Simulation summary

## ScMg₅Ca₄(110) (P4/mmm), 8.0 Å film
PBEsol results
surface energy per unit area: 0.7 J m⁻²

## AlCuNiTi(110) (F4̄3m), 4.2 Å film
PBEsol results
surface energy per unit area: 2.0 J m⁻²

## Ni₆PdCo₅(010) (Cmmm), 15.7 Å film
PBEsol results
surface energy per unit area: 2.9 J m⁻²

## In₂Mg₆N(111) (Fm3̄m), 5.1 Å film
LDA results
remark: doubtful: it includes the strain energy of another functional's geometry
surface energy per unit area: 0.7 J m⁻²

## NiCu (I41/amd), (001) surface, 15.7 Å film
EAM (force field) results
surface energy per unit area: 2.7 J m⁻²

## KScSe2 (R-3m), (11-20) surface, 7.9 Å film
r2SCAN results
surface energy per unit area: 0.5 J m⁻²

## dizirconium silicide(001) (I4/mmm), 7.6 Å film
r2SCAN results
surface energy per unit area: 1.8 J m⁻²

## IrGe₂(110) (Fm3̄m), 4.2 Å film
PET-OMAD-S (machine-learned potential) results
surface energy per unit area: 1.1 J m⁻²

## Pd4Au3Sn2 (C2/m), (010) surface, 6.2 Å film
r2SCAN results
surface energy per unit area: 1.1 J m⁻²

## ordered GeS₀.₅Te₀.₅(010) (P2₁/m), 6.0 Å film
HISS results
remark: doubtful: it includes the strain energy of another functional's geometry
surface energy per unit area: 0.3 J m⁻²

## Cu₂NiCo(112̄0) (P6̄m2), 7.4 Å film
HSE06 results
remark: doubtful: it includes the strain energy of another functional's geometry
surface energy per unit area: 1.4 J m⁻²

## CoMn₃(0001) (P6₃/mmc), 3.9 Å film
HSE06 results
remark: doubtful: it includes the strain energy of another functional's geometry
surface energy per unit area: 3.1 J m⁻²